Calculated properties

Compound; Theory; Remark; Result
isolated Ti(ads) at step B (triangular microfacet) of Co(0001); r²SCAN+rVV10; "this method missed its lab check on barriers; the search for paths was incomplete"; "migration barrier on the upper terrace, by hopping 0.118 eV; migration barrier along the step bottom, by hopping 0.087 eV; step-descent barrier by hopping, from the upper step edge 0.372 eV; E_ES (hopping), descent saddle relative to terrace saddle 0.393 eV"
single Ni adatom at an A step (with a square microfacet) of Pt(111); RPBE; the same calculation in r2SCAN+rVV10 missed its lab check on barriers; "migration barrier on the upper terrace, by hopping 0.221 eV; migration barrier along the step bottom, by hopping 0.664 eV; step-descent barrier by hopping, from the upper step edge 0.410 eV; E_ES (hopping), descent saddle relative to terrace saddle 0.114 eV; energy barrier for an adatom at the upper step edge to descend by exchange with a step-edge atom 0.382 eV; Ehrlich–Schwöbel barrier via atomic exchange (saddle-point energy at the step minus that on the terrace) 0.086 eV"
Pd adatom at a close-packed step edge on Pd(100); r²SCAN+rVV10; "this method missed its lab check on barriers; the slab's magnetism may be an artefact"; "migration barrier on the upper terrace, by hopping 0.806 eV; migration barrier along the step bottom, by hopping 0.494 eV; step-descent barrier by hopping, from the upper step edge 1.152 eV; E_ES (hopping), descent saddle relative to terrace saddle 0.382 eV; energy barrier for an adatom at the upper step edge to descend by exchange with a step-edge atom 0.877 eV; Ehrlich–Schwöbel barrier via atomic exchange (saddle-point energy at the step minus that on the terrace) 0.107 eV"
isolated Cr(ads) at step B (triangular microfacet) of Cu(111); r²SCAN+rVV10; this method missed its lab check on barriers; "migration barrier on the upper terrace, by hopping 0.021 eV; migration barrier along the step bottom, by hopping 0.203 eV; step-descent barrier by hopping, from the upper step edge 0.535 eV; E_ES (hopping), descent saddle relative to terrace saddle 0.541 eV; energy barrier for an adatom at the upper step edge to descend by exchange with a step-edge atom 0.286 eV; Ehrlich–Schwöbel barrier via atomic exchange (saddle-point energy at the step minus that on the terrace) 0.291 eV"
single Au adatom at an A step (with a square microfacet) of Zr(0001); RPBE; "the same calculation in r2SCAN+rVV10 missed its lab check on barriers; the program warned about an electronic state; the slab's magnetism may be an artefact"; "migration barrier on the upper terrace, by hopping 0.168 eV; migration barrier along the step bottom, by hopping 0.366 eV; step-descent barrier by hopping, from the upper step edge 0.330 eV; E_ES (hopping), descent saddle relative to terrace saddle 0.355 eV; energy barrier for an adatom at the upper step edge to descend by exchange with a step-edge atom 0.506 eV; Ehrlich–Schwöbel barrier via atomic exchange (saddle-point energy at the step minus that on the terrace) 0.531 eV"
single Bi adatom at an A step (with a square microfacet) of Ni(111); r²SCAN+rVV10; this method missed its lab check on barriers; "migration barrier on the upper terrace, by hopping 0.124 eV; migration barrier along the step bottom, by hopping 0.283 eV; step-descent barrier by hopping, from the upper step edge 0.519 eV; E_ES (hopping), descent saddle relative to terrace saddle 0.531 eV; energy barrier for an adatom at the upper step edge to descend by exchange with a step-edge atom 0.477 eV; Ehrlich–Schwöbel barrier via atomic exchange (saddle-point energy at the step minus that on the terrace) 0.489 eV"
isolated Mn(ads) at step B (triangular microfacet) of Au(111); r²SCAN+rVV10; "this method missed its lab check on barriers; the adatom is metastable, as it's lower once it enters or rearranges the surface"; "migration barrier on the upper terrace, by hopping 0.069 eV; migration barrier along the step bottom, by hopping 0.259 eV; step-descent barrier by hopping, from the upper step edge 0.343 eV; E_ES (hopping), descent saddle relative to terrace saddle 0.263 eV; energy barrier for an adatom at the upper step edge to descend by exchange with a step-edge atom 0.027 eV; Ehrlich–Schwöbel barrier via atomic exchange (saddle-point energy at the step minus that on the terrace) -0.052 eV"